Computed values

At the scalar-relativistic LDA level, a free pair of neutral rhodium and tungsten atoms (lowest electronic state found, head-on collision, by centre-of-mass energy) (remark: not checked against measurements) shows a distance of closest approach at 300 eV of 0.943 Å, a distance of closest approach at 1000 eV of 0.719 Å and a distance of closest approach at 3000 eV of 0.530 Å. At the r2SCAN+rVV10 level, an inhibitor layer of iodoethane (bound by EtI + H* → C2H5* + HI) on amorphous Al₂O₃ with 7.2 OH per 100 Å² of surface (1.11 nm² cell, 0.9 molecules per nm²) (remark: one patch of a glass that a learned potential made; the slab has a lower form) shows a slab E_HOMO (vacuum level = 0) of -6.65 eV and a slab CBM vs. vacuum of -2.03 eV. At the HSE06 ΔSCF on r2SCAN+rVV10 geometries level, a surface Mg atom (bonded to 5 O, and to N of the adsorbate; level with the adsorbate-free surface's top heavy atom) beside intact adsorbed trisilylamine on bare MgO(100) surface (coverage 0.71 per nm²) (remark: its lab check passed, but had no case like this; at best metastable, as a reacted form is lower) shows a magnesium 2p3/2 core-electron binding energy shift (ΔCEBE) from the same level in the substrate of 0.63 eV. According to HSE06 + Boltzmann transport with a constant mean free path, orthorhombic Ca₃Pd (Pnma) (r2SCAN structure, axes c < a < b) (remark: not checked against measurements) has a transverse orbital magnetoresistance ratio averaged over three axes for field times mean free path of 100 T nm of 6.4 %, a transverse orbital magnetoresistance ratio averaged over three axes for field times mean free path of 1000 T nm of 130 %, a longitudinal orbital MR ratio [ρ(B) − ρ(0)]/ρ(0) at Bℓ = 100 T nm, three-axis mean of 3.4 % and a longitudinal orbital MR ratio [ρ(B) − ρ(0)]/ρ(0) at Bℓ = 1000 T nm, three-axis mean of 49 %. At the TASK on r2SCAN geometries level, Hf-substituted InGaZnO₄ (R3m, 11.1% of the Zn sublattice, 1.4×10²¹ cm⁻³) (crystal with Ga and Zn in separate layers, periodic array of neutral dopants, at the undoped r2SCAN lattice, no spin-orbit coupling) (remark: not checked against measurements) shows a change in VBM energy due to doping, with the host atom cores as reference of -0.212 eV, a VBM spectral weight of 69 %, a fraction of the valence band edge state on hafnium of 0.3 %, a doping-induced conduction band edge shift (aligned at the host cores) of -0.146 eV, a retained spectral weight at the conduction band minimum (CBM) of 99 % and a projection of the CBM state onto Hf of 0.9 %. At the ωB97M-V//ωB97X-D3(BJ) level, the gas-phase dissociation MoCp(CO)2(NO)⁺ → MoCp(CO)(NO)⁺ + CO (remark: not checked against measurements; far from the other functionals; the double hybrid and the other functionals disagree) shows an E_diss at 0 K of 1.56 eV. At the r2SCAN-D4//ωB97X-D3(BJ) level, the gas-phase dissociative ionization e⁻ + Sn(iPr)(NMe2)2 → Sn(iPr)(NMe2) + NMe2⁺ + 2 e⁻ (remark: not checked against measurements; a ground state's spin is unsure; the ion is taken intact, though it has a lower isomer) shows a reaction threshold energy from thermochemistry at 0 K of 9.72 eV. At the DD-r2SCAN level, zinc on the gallium site adjacent to substitutional tin on the gallium site in monoclinic indium gallium zinc oxide (InGaZnO₄) (P2/m) (with its cations ordered, in its lowest form at each charge) (remark: not checked against measurements) shows a relaxation volume in charge state +1 with the Fermi level at the valence band maximum of 13.4 Å3 and a charge-state +1 relaxation volume, Fermi level pinned to the conduction band edge of 17.1 Å3.